Simulation summary

W2NbS6, atomically thin sheet by r²SCAN+rVV10 => DOS within ~0.2 eV of EF 0.326 states/eV per atom
GaCuOTe (space group P3m1, No. 156) by SCAN => DOS within ~0.2 eV of EF 0.457 states/eV per atom, mean carrier speed at the Fermi energy 4.646 10⁵ m/s